First-principles data

CuO (P42/mmc) by DFT-PBE -> electronic density of states near the Fermi level (within about 0.2 eV) 0.563 states/eV per atom, ⟨v$_F$⟩ 2.915 10⁵ m/s
TiHf$_4$CN$_4$ (R3m, No. 160) by DFT-PBE -> electronic density of states near the Fermi level (within about 0.2 eV) 0.302 states/eV per atom
BiInBa$_2$ (Amm2, No. 38), +2.4% shear strain between [100] and [001] by DFT-PBE -> electronic density of states near the Fermi level (within about 0.2 eV) 0.641 states/eV per atom, ⟨v$_F$⟩ 3.075 10⁵ m/s, E(ε) − E(0) 0.772 meV per atom, shear stress 0.246 GPa
PtAgIn4 (P4/mmm) by DFT (LDA) -> electronic density of states near the Fermi level (within about 0.2 eV) 0.393 states/eV per atom
Mo2N (P63/mmc) by LAK -> electronic density of states near the Fermi level (within about 0.2 eV) 0.726 states/eV per atom
Co$_3$Fe (Pm-3m, No. 221) by DFT-r2SCAN -> electronic density of states near the Fermi level (within about 0.2 eV) 0.587 states/eV per atom, spin polarization ratio near the Fermi energy -57.91 %, largest atomic spin magnetic moment 2.870 μB
ordered HgS$_{0.5}$Se$_{0.5}$ (R-3m, No. 166) by DFT-PBE -> electronic density of states near the Fermi level (within about 0.2 eV) 0.486 states/eV per atom, ⟨v$_F$⟩ 5.382 10⁵ m/s, polycrystalline shear modulus in the Voigt-Reuss-Hill approximation 16.68 GPa, VRH-averaged elastic modulus E 45.88 GPa, elastic constant C$_{11}$ 85.70 GPa, elastic constant C$_{12}$ 50.59 GPa
Co$_2$Mn (P-3m1, No. 164) by DFT-PBE -> electronic density of states near the Fermi level (within about 0.2 eV) 1.565 states/eV per atom, ⟨v$_F$⟩ 2.823 10⁵ m/s
Mn2Fe2PtNi5 (P4mm), -1% uniaxial strain along [001] by DFT-PBE -> electronic density of states near the Fermi level (within about 0.2 eV) 1.019 states/eV per atom, spin polarization ratio near the Fermi energy -43.39 %, largest atomic spin magnetic moment 3.343 μB, E(ε) − E(0) 0.288 meV per atom, uniaxial stress (tension positive) -0.843 GPa
BAl$_2$N$_2$As (I-4m2, No. 119) by DFT (LDA) -> electronic density of states near the Fermi level (within about 0.2 eV) 0.299 states/eV per atom
dyscrasite (Ag$_3$Sb) (Pmm2, No. 25) by DFT-PBEsol -> electronic density of states near the Fermi level (within about 0.2 eV) 0.279 states/eV per atom, ⟨v$_F$⟩ 9.510 10⁵ m/s
ReTe$_2$ (P-3m1, No. 164) by DFT-r2SCAN -> electronic density of states near the Fermi level (within about 0.2 eV) 0.577 states/eV per atom, ⟨v$_F$⟩ 4.761 10⁵ m/s, spin polarization ratio near the Fermi energy 15.90 %, largest atomic spin magnetic moment 1.547 μB
WNbSe2Te2 (P3m1) by rev-vdW-DF2 -> electronic density of states near the Fermi level (within about 0.2 eV) 0.570 states/eV per atom
Co$_2$Mo (Fd-3m, No. 227), +1.2% biaxial strain in the (001) plane by DFT-PBEsol -> electronic density of states near the Fermi level (within about 0.2 eV) 1.653 states/eV per atom, spin polarization ratio near the Fermi energy -23.83 %, largest atomic spin magnetic moment 0.652 μB, half-trace of the in-plane stress tensor (compression negative) 5.194 GPa
TaOTe (Cmmm, No. 65), on the lattice of TaOSe by LAK -> electronic density of states near the Fermi level (within about 0.2 eV) 0.441 states/eV per atom
Ni$_2$PtFe (Cmmm, No. 65) by DFT-PBEsol -> electronic density of states near the Fermi level (within about 0.2 eV) 1.042 states/eV per atom, ⟨v$_F$⟩ 2.766 10⁵ m/s, spin polarization ratio near the Fermi energy -60.00 %, largest atomic spin magnetic moment 2.900 μB, intraband plasma frequency ω$_p$ (isotropic average) 5.581 eV, orientation-averaged ρλ product 7.270 10⁻¹⁶ Ω m²